Formula, Symmetry, System, Theory, Result
ordered Al0.75In0.25As, P-43m, -, DFT-r2SCAN, volume 24.1 Å³/atom
Al5 As2 Ga1 In6 P10, P1, -, DFT-PBE, hole mass (harmonic mean over directions) 0.219 m_e; energy of mixing from In3Ga3P5As and In3Al3P5As in the Cm structure 0.594 meV/atom
NbWMo2S8, P1, "neutral Nb-on-Mo antisite (site 1 of 2), 24-atom cell, from the pure elements", PBE+D3(BJ), defect formation energy -0.33 eV
tungsten monophosphide, -, "slab model of the (100) surface, approx. thickness 11 Å, C instead of the outermost P", DFT-PBE, work function 5.02 eV
Mo2 Nb1 W2, I4mm, "neutral vacancy on the W sublattice (V(W)) (14-fold site), 25 atoms per supercell", DFT-PBE, density of states within about 0.4 eV of the Fermi level 0.631 states/eV per atom
ordered Mg0.25Cd0.25Hg0.5Te, Pmm2, -, DFT-r2SCAN, volume 35.0 Å³/atom
ordered Ge0.25Si0.75, C2/m, -, GFN1-xTB (tight binding), volume 22.5 Å³/atom
Ge2 Pd3 Pt1 Si2, Pm, -, DFT-PBEsol, density of states within about 0.4 eV of the Fermi level 0.259 states/eV per atom